First-principles data

When the reaction RuCp2* → Ru(cyclo[CCHCHCHCH])(Cp)* + H* on Ru(10-15) precovered with 8.9 O per nm² (A = 1.69 nm²) is calculated with harmonic transition-state theory on rev-vdW-DF2 (remark: this method missed its lab check on clean surfaces' barriers; the layer has a lower arrangement that the search missed; the layer rearranges into a higher form than its reference, and a lower one may exist; the search may have missed a lower arrangement of the layer; may be too fast, as any rise to the separated fragments isn't counted), the common logarithm of the reaction probability per surface collision from the gas phase at 300 °C, layer blocking not included is 0.0.
We ran harmonic transition-state theory on optB88-vdW//rev-vdW-DF2 on the reaction Pt(CH3)3(Cp)* → Pt(cyclo[CCHCHCHCH])(CH3)3* + H* on Si-terminated PtSi(011) (axes b < a < c) precovered with 17.7 Pt per nm² (A = 1.58 nm²) (remark: the same calculation in rev-vdW-DF2 missed its lab check on clean surfaces' barriers; the surface itself rearranges; may be too fast, as any rise to the separated fragments isn't counted) and found that its log10 of the reactive sticking coefficient at 300 °C is 0.0.